Simulation summary

When Rb2CeAg2S4 (C2/m) is calculated with r2SCAN+rVV10, the conduction-band effective mass is 23.00 m0.